Simulation summary

crystal, space group, system, method, remark, ΔE_sub [eV]
YIrAl₄Si₂, "P4/mmm, No. 123", "Fe substituting for Al (Fe_Al), 1 in 16", r²SCAN+rVV10, -, 0.35
Cu₂HgSiSTe₃, "Cm, No. 8", "As substituting for Te (As_Te) (site 1 of 2), 1 in 12", PET-OMat-S+D3(BJ) (machine-learned potential), -, 0.37
La2Zn6Ge3, P-62m, "In substituting for Zn (7-fold site), 1 in 18", r²SCAN+SOC, doubtful: it includes the strain energy of another functional's geometry, 0.57
LaYRu4, F-43m, "Co substituting for Ru, 1 in 16", DFT (PBEsol), -, -0.07
Bi₂Ge₃O₉, "P6₃/m, No. 176", "Ti substituting for Ge (Ti_Ge), 1 in 6", rVV10, -, -4.19
ScAu₂Zn, "Fm3̄m, No. 225", "Ta substituting for Sc (Ta_Sc), 1 in 8", SG4, -, 2.15
Sr₂CdAsSb, "Cmc2₁, No. 36", "Se substituting for Sb (Se_Sb), 1 in 6", LAK, doubtful: it includes the strain energy of another functional's geometry, -0.75
Sn₃GeSi₁₀, "Cm, No. 8", "P substituting for Si (P_Si) (site 9 of 10), 1 in 50", r²SCAN+SOC, doubtful: it includes the strain energy of another functional's geometry, 0.49
ordered W₀.₅Mo₀.₅Al₅, "P312, No. 149", "Zn substituting for Al (Zn_Al) (site 1 of 5), 1 in 30", PET-OMat-S (machine-learned potential), -, 0.59
InGa₄AlSb₆, "Pm, No. 6", "Sn substituting for Al (Sn_Al), 1 in 4", hybrid DFT (HSE06), doubtful: it includes the strain energy of another functional's geometry, 1.09
Ca2Rh4NiB4, Fmmm, "Hf substituting for Ca, 1 in 8", DFT (PBEsol), -, 0.48
CsLiHgSe₂, "I4̄m2, No. 119", "Zn substituting for Li (Zn_Li), 1 in 5", SOGGA, -, 2.01
Pd2Sn4Sb, R-3m, "Co substituting for Pd, 1 in 8", DFT (r2SCAN), doubtful, 1.29
A15 Ta₃Au, "Pm3̄n, No. 223", "Ag substituting for Au (Ag_Au), 1 in 8", PET-OMat-S (machine-learned potential), -, 1.20
NiSi, Pmmn, "Sn substituting for Si, 1 in 16", DFT (r2SCAN), -, 1.88
Mg₆SiO₈, "Fm3̄m, No. 225", "Au substituting for Mg (Au_Mg), 1 in 12", hybrid DFT (HSE06), doubtful: it includes the strain energy of another functional's geometry, 8.68
cubic Hf₃N₄, -, "Sb substituting for Hf (Sb_Hf), 1 in 12", vdW-DF-cx, doubtful: it includes the strain energy of another functional's geometry, 7.28
2H-GaAs, -, "Ag substituting for Ga (Ag_Ga), 1 in 18", r²SCAN+rVV10, doubtful, 2.28
CuZnF5, C2/c, "O substituting for F (site 1 of 3), 1 in 20", DFT (r2SCAN), not the ground state; doubtful: the cell isn't fully relaxed, 2.71
Zr₃Te₂, "I4/mmm, No. 139", "Br substituting for Te (Br_Te), 1 in 10", BEEF-vdW, -, -0.01
SrY₂O₄, "Cmcm, No. 63", "Ba substituting for Sr (Ba_Sr), 1 in 4", hybrid DFT (HSE06), doubtful: it includes the strain energy of another functional's geometry, 0.46
CoSi₄, "P3₁21, No. 152", "Fe substituting for Co (Fe_Co), 1 in 6", DFT (r2SCAN), -, 0.27
1T-HfS2, P-3m1, "Re substituting for Hf, 1 in 9", DFT (r2SCAN), doubtful: it includes the strain energy of another functional's geometry, 4.85
TiV₂Si₆, "C222, No. 21", "Fe substituting for vanadium (Fe_V), 1 in 8", r²SCAN+rVV10, doubtful: it includes the strain energy of another functional's geometry, 1.71
HfZr₂NbN₄, "P4/mmm, No. 123", "Bi substituting for Zr (Bi_Zr), 1 in 8", MACE-MPA-0 (machine-learned potential), -, 7.42
W2C, P-31m, "Na substituting for W, 1 in 18", N12, -, 2.47
Mg₆Rh₂Pt, "P3̄m1, No. 164", "Zn substituting for Pt (Zn_Pt), 1 in 4", DFT (LDA), doubtful: it includes the strain energy of another functional's geometry, 1.94
ZrTaIr₂Si₂, "P2₁/m, No. 11", "Sc substituting for Ta (Sc_Ta), 1 in 4", OFR2, doubtful: it includes the strain energy of another functional's geometry, -1.00
In₂GaP₃, "Pmm2, No. 25", "Sb substituting for P (Sb_P) (site 4 of 4), 1 in 12", DFT (PBEsol), -, 0.79
Y₄ScAs₅, "I4/m, No. 87", "Hf substituting for Sc (Hf_Sc), 1 in 4", DFT (LDA), doubtful: it includes the strain energy of another functional's geometry, 0.55
HfW₂, "P6₃/mmc, No. 194", "Re substituting for W (Re_W) (6-fold site), 1 in 24", hybrid DFT (HSE06), -, -0.80
Mo, Im-3m, "Li substituting for Mo, 1 in 32", N12, doubtful, 0.98